Task: estimate the PBEsol on r²SCAN geometries result for Au on W's site in amorphous W39Si23N38 (mean over sites) (remark: not checked against measurements; a learned potential made the glass; sites were chosen for an easy hop of the host's atom).
Answer: energy barrier for hopping into an adjacent W vacancy 1.44 eV